{"formula": "Sc5Sb4Bi", "sg": "Immm, No. 71", "xc": "WC", "density of electronic states g(E) within roughly 0.4 eV on either side of the Fermi level [states/eV per atom]": 0.218}
{"formula": "AlPtZr", "sg": "P-62c, No. 190", "case": "palladium dopant on a platinum site (Pd_Pt) (next to 6 Al and 3 Zr), 1 of 12 replaced", "xc": "DFT (r2SCAN)", "density of electronic states g(E) within roughly 0.4 eV on either side of the Fermi level [states/eV per atom]": 0.416}
{"formula": "GaZnFe4", "sg": "C2/m, No. 12", "xc": "hybrid DFT (HSE06)", "net spin moment [μ_B/atom]": 1.68}
{"formula": "AgRhBa2N", "sg": "P4/mmm, No. 123", "xc": "BEEF-vdW", "density of electronic states g(E) within roughly 0.4 eV on either side of the Fermi level [states/eV per atom]": 0.436}
{"formula": "WGeSi", "sg": "P4mm, No. 99", "case": "gallium dopant on a silicon site (Ga_Si) (next to 1 Ge, 4 Si and 5 W), 1 of 16 replaced", "xc": "DFT (PBEsol)", "substitution energy E_sub [eV]": 0.54}
{"formula": "Cs2Te3", "sg": "Immm, No. 71", "xc": "TASK", "hole eff. mass (directional harmonic avg.) [m0]": 1.542}
{"formula": "Cr2BaK2O8", "sg": "R-3m, No. 166", "case": "vanadium dopant on a chromium site, 1 of 4 replaced", "xc": "DFT (r2SCAN)", "cell length a [Å]": 5.730, "cell length c [Å]": 21.61, "doped-site bond distance d_avg, averaged over the 4 nearest neighbours [Å]": 1.712, "relative change in volume per atom [%]": 1.015}
{"formula": "Pt19Ir2Rh15", "sg": "Cm, No. 8", "case": "two dopants in close proximity", "xc": "hybrid DFT (HSE06)", "density of electronic states g(E) within roughly 0.4 eV on either side of the Fermi level [states/eV per atom]": 1.114}
{"formula": "Ni2Hf2Mg", "case": "(100) slab, ~7 Å thick, indexed on the ordered crystal's axes, outermost Hf replaced by Sc", "xc": "OFR2", "density of electronic states g(E) within roughly 0.2 eV on either side of the Fermi level [states/eV per atom]": 0.772}
{"formula": "SnLiS2", "sg": "R-3m, No. 166", "case": "neutral lithium interstitial (Li_i), supercell of 28 atoms", "xc": "hybrid DFT (HSE06)", "remark": "doubtful: the cells may differ in a second way, such as a distortion that only some of them made, so their differences needn't come from the stated change", "density of electronic states g(E) within roughly 0.4 eV on either side of the Fermi level [states/eV per atom]": 0.061}
{"formula": "Mg2ZrPt3", "sg": "P4/mmm", "case": "neutral Zr-on-Pt antisite (next to 8 Mg and 4 Pt), 24-atom cell", "xc": "DFT (r2SCAN)", "density of electronic states g(E) within roughly 0.4 eV on either side of the Fermi level [states/eV per atom]": 0.548}
{"formula": "Ni4ScLa", "sg": "F-43m, No. 216", "case": "tantalum dopant on a scandium site (Ta_Sc), 1 of 4 replaced", "xc": "vdW-DF2", "density of electronic states g(E) within roughly 0.4 eV on either side of the Fermi level [states/eV per atom]": 0.860}